Simulation summary

Formula  Symmetry  System  Method  Remark  Result
rutile germanium dioxide  P4_2/mnm, tetragonal  pair made of silicon replacing germanium and nitrogen replacing oxygen, charge 0, spin 1/2, about C2v symmetry, nucleus: Ge with 6 O at 1.88 to 1.93 Å, 4.41 Å from the atom with the most spin  HSE06  -  ⁷³Ge NQCC (eQV_zz/h) 17.6 MHz; nuclear quadrupole coupling asymmetry η 0.70; net spin within the atom's Voronoi cell -0.001 electrons
V_As near the HfO2/InAs(001) interface (In-terminated InAs)  -  8.1 Å into the InAs from interface 1, the upper cation-terminated (001) face of InAs against HfO2, at a site bonded to 4 In, Fermi level at the VBM of InAs, against grey As  HISS  one site in one model; not checked against measurements  E_f (q = +3) 1.91 eV; E_f (q = +2) 2.41 eV; E_f (q = +1) 2.42 eV; E_f (q = 0) 3.42 eV; E_f (q = -1) 4.21 eV; E_f (q = -2) 5.64 eV